First-principles data

formula, case, functional, remark, result
bcc Mo(110) / 29 O atoms per nm² / hcp Ru(0001) junction, "bottom-up sequence, lattice matching 14:15 (surface cells), largest strain 1.4%, in-plane rotation of close-packed rows 11° per successive crystal", r2SCAN meta-GGA, an idealized interface; a lower structure may exist, mean Bader charge of the interlayer's O atoms -1.11 e; shortest O-Mo distance 1.87 Å; shortest O-Ru distance 2.07 Å
the FeB-type TiSi(010) / 3.1 O atoms per nm² / FeB-type TiSi(010) junction, "listed from the bottom up, close-packed rows parallel", r2SCAN meta-GGA, an idealized interface; a lower structure may exist, mean Bader charge of the interlayer's O atoms -1.53 e; shortest O-Si distance 1.70 Å; shortest O-Ti distance 2.00 Å
Mo/O/Mo sandwich with bcc (110) leads and an O coverage of 44.5 atoms/nm², "stack given from the bottom upwards, close-packed rows aligned", r2SCAN meta-GGA, an idealized interface; a lower structure may exist, mean Bader charge of the interlayer's O atoms -1.11 e; shortest O-Mo distance 1.77 Å
Rh2Si-terminated MnP-type RhSi(101) / 7.7 O atoms per nm² / Rh2Si-terminated MnP-type RhSi(101) junction, "stack order from bottom to top, close-packed directions parallel, twin-related electrodes", r2SCAN meta-GGA, an idealized interface; a lower structure may exist, mean Bader charge of the interlayer's O atoms -1.67 e; shortest O-Si distance 1.59 Å; shortest O-Rh distance 2.22 Å
the bcc W(110) / 15.1 O atoms per nm² / fcc Cu(111) junction, "listed from the bottom up, matched at 14:18 surface cells, strained by up to 1.3%, each crystal's close-packed rows turned from the last one's by 6°", r2SCAN meta-GGA, an idealized interface, mean Bader charge of the interlayer's O atoms -1.16 e; shortest O-Cu distance 1.96 Å; shortest O-W distance 1.95 Å
contact between (111)-oriented fcc Cu and (0001)-oriented hcp Ru with an interlayer of 2.7 O atoms per nm², "bottom-up sequence, lattice matching 13:12 (surface cells), largest strain 1.4%, in-plane rotation of close-packed rows 16° per successive crystal", r2SCAN meta-GGA, an idealized interface; a lower structure may exist, mean Bader charge of the interlayer's O atoms -1.00 e; shortest O-Cu distance 1.94 Å; shortest O-Ru distance 1.97 Å
hcp Ru(0001) / 3.1 O atoms per nm² / CsCl-type RuAl(110) junction, "bottom-up layer order, 15:8 surface-cell ratio, up to 2% applied strain, close-packed rows parallel", r2SCAN meta-GGA, an idealized interface, mean Bader charge of the interlayer's O atoms -1.64 e; shortest O-Al distance 1.75 Å; shortest O-Ru distance 2.05 Å
Cu-Cu contact between fcc (111) faces with interfacial O at 45.2 at/nm², "from bottom to top, no twist between close-packed directions, aligned leads", r2SCAN meta-GGA, an idealized interface; a lower structure may exist, mean Bader charge of the interlayer's O atoms -1.12 e; shortest O-Cu distance 1.80 Å
the CsCl-type IrAl(110) / 3.2 O atoms per nm² / CsCl-type IrAl(110) junction, "listed from the bottom up, close-packed rows parallel", r2SCAN meta-GGA, an idealized interface, mean Bader charge of the interlayer's O atoms -1.65 e; shortest O-Al distance 1.87 Å; shortest O-Ir distance 2.06 Å
the CsCl-type NiAl(110) / 6.9 O atoms per nm² / CsCl-type NiAl(110) junction, "listed from the bottom up, close-packed rows parallel", r2SCAN meta-GGA, an idealized interface, mean Bader charge of the interlayer's O atoms -1.81 e; shortest O-Al distance 1.77 Å; shortest O-Ni distance 2.87 Å
bcc-Mo(110)/O/fcc-Cu(111) heterostructure with oxygen at an areal density of 15.5 atoms/nm², "bottom-up sequence, lattice matching 11:14 (surface cells), largest strain 1.7%, in-plane rotation of close-packed rows 4° per successive crystal", r2SCAN meta-GGA, an idealized interface, mean Bader charge of the interlayer's O atoms -1.13 e; shortest O-Cu distance 1.96 Å; shortest O-Mo distance 2.01 Å
CsCl-type RhAl(110)/3.2 O atoms per nm²/CsCl-type RhAl(110) junction, "stack given from the bottom upwards, close-packed rows aligned", r2SCAN meta-GGA, an idealized interface, mean Bader charge of the interlayer's O atoms -1.65 e; shortest O-Al distance 1.87 Å; shortest O-Rh distance 2.06 Å